CoFe (Pm-3m) / WC / magnetic moment 2.25 μB/atom [lab value: saturation moment per atom = 2.4 μB (nearly complete atomic order)]
NaLiMn2O4 (Pmm2) / rSCAN / magnetic moment 1.00 μB/atom
AsFe$_{2}$I (P$\bar{6}$m2, no. 187), on the lattice of Fe2AsBr / r²SCAN+rVV10 / magnetic moment 1.01 μB/atom
cubic tantalum nickel boride Ta$_{3}$Ni$_{20}$B$_{6}$ (Fm$\bar{3}$m, cubic) / GGA-PBE / magnetic moment 0.00 μB/atom
rhombohedral Mg-Mn-Sn compound Mg$_{3}$Mn$_{18}$Sn$_{7}$ (R3, rhombohedral) / GGA-PBE / magnetic moment 0.75 μB/atom
Eu2MgB2O6 (R-3m) / PBE+U / magnetic moment 1.27 μB/atom
orthorhombic calcium cadmium chromium oxide CaCdCr$_{4}$O$_{8}$ (Pmmn, orthorhombic) / PBE+U / magnetic moment 0.00 μB/atom
FeIr2Ni (P-6m2) / GGA-PBE / magnetic moment 0.36 μB/atom
cubic Ti-Ru compound Ti$_{3}$Ru$_{5}$ (Im$\bar{3}$m, cubic), at the lattice parameters of Ti$_{3}$Fe$_{5}$ / PW91 / magnetic moment 0.11 μB/atom
monoclinic chromium vanadium telluride CrVTe$_{4}$ (P2/m, monoclinic) / rev-vdW-DF2 / magnetic moment 0.60 μB/atom
tetragonal strontium titanium ruthenium oxide Sr$_{2}$TiRuO$_{6}$ (P4/mmm, tetragonal), sheared by +4.5% between the [100] and [001] axes / GGA-PBE / magnetic moment 0.07 μB/atom
cubic barium strontium iridium oxide Ba$_{2}$SrIrO$_{6}$ (Fm$\bar{3}$m, cubic), -1% axial strain in the [001] direction / r2SCAN meta-GGA (remark: not the ground state) / magnetic moment 0.30 μB/atom
orthorhombic zirconium molybdenum iron silicide ZrMo$_{3}$Fe$_{3}$Si$_{6}$ (Cmm2, orthorhombic), pressure: 20 GPa / GGA-PBEsol (remark: not the ground state) / magnetic moment 0.42 μB/atom
monoclinic titanium vanadium oxide TiVO$_{4}$ (P2$_{1}$/c, monoclinic) / GGA-PBEsol / magnetic moment 0.17 μB/atom
tetragonal lithium iron telluride Li$_{2}$FeTe$_{2}$ (P$\bar{4}$m2, tetragonal), biaxial ε$_{∥}$ = -1%, (001) plane / GGA-PBEsol (remark: not the ground state) / magnetic moment 0.78 μB/atom
orthorhombic Mn-Fe-Ni compound MnFe$_{2}$Ni$_{9}$ (Cmmm, orthorhombic), biaxial ε$_{∥}$ = +3%, (100) plane / LAK / magnetic moment 1.39 μB/atom
ReVS4 (P-3m1) / GGA-PBE / magnetic moment 0.12 μB/atom
cubic potassium iron sulfide KFe$_{2}$S$_{6}$ (Fd$\bar{3}$m, cubic), pressure: 8 GPa / GGA-PBEsol (remark: not the ground state) / magnetic moment 0.31 μB/atom
Mn2SeTe (P-6m2) / GGA-PBEsol / magnetic moment 0.00 μB/atom
trigonal LaCrTeO$_{6}$ (P$\bar{3}$1c, trigonal) / HSE03 / magnetic moment 0.33 μB/atom
orthorhombic platinum cobalt silicide PtCo$_{5}$Si$_{3}$ (Amm2, orthorhombic) / GGA-PBEsol / magnetic moment 0.47 μB/atom
magnesioferrite (MgFe$_{2}$O$_{4}$) / GGA-PBEsol (remark: not the ground state) / magnetic moment 1.21 μB/atom [lab value: saturation moment per atom = 0.157 μB (spinel)]
cubic vanadium gallium telluride V$_{4}$GaTe$_{8}$ (F$\bar{4}$3m, cubic) / DFT-LDA / magnetic moment 0.46 μB/atom
cubic Fe-Al compound FeAl (Pm$\bar{3}$m, cubic), biaxial ε$_{∥}$ = +0.8%, (001) plane / GGA-PBE / magnetic moment 0.36 μB/atom